First-principles data

| formula | symmetry | system | functional | bulk modulus K [GPa] |
|---|---|---|---|---|
| Al2NiCo2Ru | No. 156 | - | DFT-PBEsol | 208 |
| Ba2LiO6Br | No. 225 | - | DFT (LDA) | 108 |
| Ta3W3Mo2 | Cmm2 | - | MACE-MPA-0 (machine-learned potential) | 294 |
| TiHfGe2O8 | No. 12 | on the lattice of HfSnGe2O8 | DFT (r2SCAN) | 201 |